Calculated properties

With binary-encounter-Bethe (BEB) theory on Hartree-Fock orbitals with an ωB97M-V threshold, we obtain for gaseous MgH(NEt2) (name: (diethylamido)hydridomagnesium) (remark: not checked against measurements) an electron kinetic energy at the ionisation cross-section peak (E_peak) of 70 eV.

With r²SCAN on HSE06 geometries, we obtain for the (V_{In} + N_{O}) complex in bixbyite diindium trioxide (space group Ia-3) (charge +1, spin 1/2, on the In site with 6 O at a mean 2.19 Å, about C1 symmetry, nucleus: In with 6 O at 2.12 to 2.30 Å, 3.04 Å from the atom with the most spin) (remark: this charge is never the stable one) a quadrupolar coupling constant C_Q of ¹¹⁵In of 182 MHz and an integrated spin magnetization in the atom's Voronoi volume of 0.009 electrons.

Calculations on a freestanding 0.87 nm (111) film of orthorhombic titanium disilicide (space group Fddd) (with a the shortest axis and c the longest, 14 atomic layers, both faces Si-terminated and cut 0.28 Å above the next Si layer, with 4.4 Cl atoms/nm² adsorbed in an ordered layer on the top face, 300 K, current along [10-1]) with PBEsol on rescaled r²SCAN geometries (remark: not checked against measurements; for the clean film: partly reconstructed from the ideal cut) yield a ballistic conductance normalized to the clean-film value in the same crystallographic direction of 0.886.

Calculations on an O atom (in Cl2MoO2; bonded to Mo) of reacted MoO2Cl2 (turned into Cl2FMoO2 (with F from the slab, on F and Ti)) on anatase TiO2(101) fluorinated to 5.2 terminal and 5.2 bridging F per nm² (coverage 0.86 per nm²) with HSE06 ΔSCF on r²SCAN+rVV10 geometries (remark: not checked against measurements; other products may be lower) yield a ΔBE(O 1s) vs. O bonded to Mo in MoO2Cl2(g) of 0.39 eV.

With r²SCAN ΔSCF on r²SCAN+rVV10 geometries, we obtain for a Si atom (bonded to 4 F, and to O of the surface) of intact adsorbed SiF4 on clean monoclinic HfO2(001) surface (coverage 0.95 per nm²) (remark: not checked against measurements; the surface is metastable, as it has a lower form; at best metastable, as a reacted form is lower; a bond of the surface opens) a shift in Si 2p3/2 core ionisation energy relative to silicon attached to 4 F in SiF4 gas of -1.72 eV, a Si 2p3/2 initial-state shift vs. Si bound to 4 F in SiF4(g) of 0.35 eV and an electronic relaxation part of the silicon 2p3/2 XPS shift, referenced to Si attached to 4 F in SiF4 vapour of -2.07 eV.

With rev-vdW-DF2, we obtain for monolayer PtSSe on monolayer ZrS2, S-Pt-Se from the bottom, in AbC AbC stacking (sites lettered from the bottom, anions in capitals, strained to a common lattice) (remark: not checked against measurements; sensitive to the choice of valence shells) a van der Waals gap (distance between facing atomic planes) of 2.760 Å.

With HSE06 (partly with r²SCAN force constants) + T-matrix and Boltzmann transport, we obtain for the point defect Sb_{Zn} in zinc monoxide (charge +2, 1 unpaired electron, no free-carrier scattering, 1e20 defects/cm³) (remark: the same calculation in r2SCAN missed its lab check on dopants that give free carriers; leaves out scattering by the defect's spin or reorientation) an average phonon-defect relaxation rate 1/τ at 1.5 THz, mass mismatch only of 0.90 ns⁻¹, an average phonon-defect relaxation rate 1/τ at 2 THz, mass mismatch only of 4.5 ns⁻¹, an average phonon-defect relaxation rate 1/τ at 3 THz, mass mismatch only of 31 ns⁻¹ and an average phonon-defect relaxation rate 1/τ at 4 THz, mass mismatch only of 20 ns⁻¹.

With optB88-vdW//rev-vdW-DF2, we obtain for the dissociation of adsorbed CHCHCC into adsorbed CCHCC and H on the Al/Ru-terminated RuAl(110) surface (remark: not checked against measurements) a surface reaction energy ΔE, each adsorbate in its own cell of 0.15 eV.

Calculations on Ca on W's site in W (space group Im-3m) with r²SCAN yield a partial charge on calcium from Bader analysis of 1.06 e, a local magnetic moment on Ca of 0 μ_B, an Ω_rel of 5.7 Å^3 and a d_min(Ca-W) of 2.81 Å.

With r²SCAN on HSE06 geometries, we obtain for Cl on O's site next to Hf on Al's site in alpha-Al2O3 (space group R-3c) (charge +1, spin 1/2, about C1 symmetry, nucleus: Al with 5 O at 1.77 to 2.04 Å and 1 Cl at 2.13 Å, 4.06 Å from the atom with the most spin) an aluminum-27 nuclear quadrupole coupling eQV_zz/h of -6.00 MHz and an integrated spin magnetization in the atom's Voronoi volume of 0.017 electrons.

Calculations on gaseous Se(NH2) (name: amidoselenium) with binary-encounter-Bethe (BEB) theory on Hartree-Fock orbitals with an ωB97M-V threshold (remark: not checked against measurements; its ionization threshold is unsure) yield a 10 eV total electron ionisation (EI) cross-section of 0.343 Å².

Calculations on the point defect Rh_{Ca} in cubic calcium difluoride with HSE (remark: a further charge may be stable; the carriers may be the host's own; a charge may not be stable) yield an upper limit of the stable charge-state range of 3 e.

With HSE06 on r²SCAN+rVV10 geometries, we obtain for Ba+Mo co-substituted ZrO2 with the tetragonal P42/nmc structure (cation-site fractions: 6.25% Ba, 6.25% Mo) (stress-free, one quasi-random Zr28Ba2Mo2O64 cell) (remark: not checked against measurements) a theoretical bandgap (counting any defect levels) of 3.56 eV.

With r²SCAN, we obtain for Si migration by the interstitial mechanism in TaN (space group P-62m) (remark: not checked against measurements; may not be converged with the cell's size; a lower path may be missing) a transition-state solution energy of Si, highest saddle, vs. elemental bulk Si of 10.07 eV.

With RPBE//rev-vdW-DF2, we obtain for SiH3 on Rh(111) with 2.5 Me-amd nm⁻² preadsorbed (1.57 nm² cell, Me-amd: N,N'-dimethylacetamidinate) (remark: the same calculation in rev-vdW-DF2 missed its lab check on clean surfaces; a bond is so stretched that an adsorbate may be little more than its pieces) an E_form using SiH4 gas and H2 gas as references of -1.38 eV.

Calculations on the point defect As_{In} in indium monophosphide (charge +1, spin 1/2, about Td symmetry, nucleus: In with 4 P at 2.55 to 2.61 Å, 2.61 Å from the atom with the most spin, mean of 12 alike) with DD-PBE0 on HSE06 geometries (remark: the isotropic part lacks core polarization) yield an isotropic hyperfine coupling constant a_iso for ¹¹⁵In of -7.20 MHz and a ¹¹⁵In anisotropic HF coupling A_aniso (A∥ = A_iso + 2A_aniso) of 1.53 MHz.

Calculations on the reaction S-H* + ZnEt2 → S-ZnEt* + C2H6 (first ligand exchange) on zinc-blende ZnS(110), with one H2S for each top Zn, a third of them split into SH and H (1.22 nm² cell) with transition-state theory on HSE06-D3(BJ)//r²SCAN+rVV10 (remark: r2SCAN+rVV10 missed its lab check on barriers; the reference surface relaxed to a lower form) yield a log10 of the rate constant in s⁻¹ from the adsorbed state at 100 °C of 9.0, a log10 of the rate constant in s⁻¹ from the adsorbed state at 200 °C of 9.7, a log10 of the rate constant in s⁻¹ from the adsorbed state at 300 °C of 10.1 and a log10 of the rate constant in s⁻¹ from the adsorbed state at 400 °C of 10.4.

With rev-vdW-DF2, we obtain for the elementary step HCOOH* ⟶ HCOO* + H* on a Ru(10-15) surface precovered with 2,4-dimethylpentadienyl (C7H11) at 1.2 nm⁻² (1.69 nm² cell, dmpd: 2,4-dimethylpentadienyl) (remark: this method missed its lab check on clean surfaces' barriers; any barrier to entering the layer is left out) an E_TS relative to the gas-phase reactant of -0.88 eV.

Calculations on a freestanding [0001]-oriented nanowire, 0.82 nm in diameter, of hexagonal Al3Ir (space group P63/mmc) (27 atoms per repeat, as Al20Ir7) with r²SCAN (remark: partly reconstructed from the ideal cut) yield a density of states at the Fermi level of 0.271 states/(eV atom).

With HSE06-D3(BJ)//r²SCAN+rVV10, we obtain for the reaction GeH3SiH3(g) + H* → SiH3* + GeH4(g) (exchange with a surface group; the molecule's Si atom gives one of its own H atoms to the leaving group, and takes the surface's) at a surface Ge atom next to Si on hydrogen-covered Si(001) with a (2×1) reconstruction (2.36 nm² cell) (remark: not checked against measurements) an activation energy E_a measured from the adsorbed state of 2.03 eV, a saddle-point energy relative to the reactant asymptote of 1.49 eV, a reverse barrier from the adsorbed products of 2.08 eV and an effective barrier with desorption included (largest climb from any state to a later one along the reaction path) of 2.03 eV.

Calculations on the reaction Ir(EtCp)(chd)* → Ir(EtCp)* + chd* on Ir(211) precovered with 7.7 CO per nm² (1.82 nm² cell, chd: 1,3-cyclohexadiene) with RPBE//rev-vdW-DF2 (remark: an adsorbate's ring lies on the surface, and has nearly left its metal; the barrier may be far too high, as the path may not begin at the reactant's lowest pose; the saddle has no imaginary mode on a rigid slab; the reactant is unbound in this method, so this means little) yield an activation energy from the adsorbed reactant of 0.90 eV.

Calculations on an F atom (in F2S; bonded to S; one of 2 alike) of reacted SF4 (split into F2S (on Ge) and 2 × F (on Ge)) on clean Ge(100)-p(2×2) surface with asymmetric dimers (coverage 0.78 per nm²) with PBEsol ΔSCF on r²SCAN+rVV10 geometries (remark: not checked against measurements; other products may be lower; less sure, as electrons probably drifted into a level that the hole pulls down) yield a F 1s chemical shift referenced to gas-phase SF4, mean of 4 F bonded to S of -3.11 eV.

Calculations on one impact of a neutral 25 eV Ar atom on clean Al(111) surface (incident along the normal, aimed at a point 0.1 Å from the highest Al atom, on a line that passes 0.10 Å from Al at the top and 1.54 Å from Al 2.5 Å below the top, slab at 0 K, depths below the host's highest atom, negative above it) with r²SCAN molecular dynamics (remark: one trajectory, not a mean) yield a depth of the projectile at t = 1.2 fs of -3.87 Å, a depth of the projectile at t = 7.1 fs of -3.22 Å, a depth of the projectile at t = 13 fs of -2.57 Å, a depth of the projectile at t = 19.1 fs of -1.92 Å, a depth of the projectile at t = 26 fs of -1.31 Å and a depth of the projectile at t = 27.5 fs of -1.22 Å.

With r²SCAN+rVV10, we obtain for the etch step (*O)3Si(OH) + H2O(g) → (*O)2Si(OH)2 + *OH (H2O breaking the Si-O back bond, with a neighbouring group of the surface as the proton's relay) on amorphous SiO2 with a free OH density of 1.4 nm⁻² (at the Si that starts bonded to O at 1.62, O at 1.63, O at 1.65 and O at 1.66 Å, whose 1.63 Å bond breaks, 1.45 nm² cell) (remark: one patch of a glass that a learned potential made; one site of one small amorphous model; the surface is metastable, as it has a lower form) a vacuum-aligned HOMO level of the starting slab of -8.00 eV and a position of the slab's lowest empty level prior to reaction, with the vacuum level set to zero of -2.21 eV.